Simulation summary

formula; case; method; remark; nearest-neighbor distance of the projectile at t = 1.2 fs [Å]; nearest-neighbor distance of the projectile at t = 7.3 fs [Å]; nearest-neighbor distance of the projectile at t = 13.3 fs [Å]; nearest-neighbor distance of the projectile at t = 19.5 fs [Å]; nearest-neighbor distance of the projectile at t = 25.7 fs [Å]; nearest-neighbor distance of the projectile at t = 32.3 fs [Å]
bare Si(100), with buckled dimers (p(2×2)); one impact of a neutral 50 eV Kr atom, incident along the normal, on a line that passes 1.79 Å from Si at the top and 0.84 Å from Si 1.4 Å below the top, slab at 0 K, depths below the host's highest atom, negative above it; r²SCAN molecular dynamics; one trajectory, not a mean; 3.86; 3.30; 2.78; 2.36; 2.10; 1.93